Calculated properties

We ran PBE0 on Sr on Hf's site next to Zr on Hf's site in HfO2 in Pca21 and found that its binding energy (positive if they attract) (Sr_Hf(0) + Zr_Hf(0) → Sr_Hf–Zr_Hf(0)) is 0.04 eV and its binding energy (positive if they attract) (Sr_Hf(-2) + Zr_Hf(0) → Sr_Hf–Zr_Hf(-2)) is 0.02 eV.